trigonal Zr3PtNi2Zn3 (P31m), neutral point defect Zn_Ni, 27-atom cell, from the pure elements by PBEsol => defect formation energy 0.5 eV